With GGA-PBE, we obtain for BaTaO3 (Pm-3m) (-1.5% biaxial strain in the (111) plane) a wavenumber of the lowest-lying optical phonon at the Brillouin zone centre (negative if imaginary) of 106.5 cm⁻¹. With GGA-PBEsol, we obtain for Zn<sub>2</sub>MgO<sub>3</sub> (I-4m2) (+2.4% equibiaxial strain in (001)) a wavenumber of the lowest-lying optical phonon at the Brillouin zone centre (negative if imaginary) of 124.5 cm⁻¹. Calculations on Nb<sub>3</sub>Ta (Fm-3m) with GGA-PBEsol yield a wavenumber of the lowest-lying optical phonon at the Brillouin zone centre (negative if imaginary) of 144.7 cm⁻¹. With r2SCAN meta-GGA, we obtain for Ni<sub>3</sub>Si (trinickel silicide) (Pm-3m) (lattice parameters set to Ni<sub>3</sub>Ge values) a wavenumber of the lowest-lying optical phonon at the Brillouin zone centre (negative if imaginary) of 186.1 cm⁻¹.